DFT results

According to r²SCAN, YbHgSn (space group P63mc) has a r2SCAN square-wire resistivity ρ (w = 8 nm, T = 300 K) of 75.0 micro-ohm cm. According to r²SCAN, HfBeSi (space group P63/mmc) has a r2SCAN square-wire resistivity ρ (w = 8 nm, T = 300 K) of 56.9 micro-ohm cm. According to r²SCAN, ThCr2B6 (space group Immm) has a r2SCAN square-wire resistivity ρ (w = 8 nm, T = 300 K) of 26.7 micro-ohm cm. According to r²SCAN, NaHg3 (space group Pm-3m) has a r2SCAN square-wire resistivity ρ (w = 8 nm, T = 300 K) of 37.4 micro-ohm cm.